1. Fe9Pt2Ge in Cmmm: PET-OMat-S (machine-learned potential) volume 12.7 Å3/atom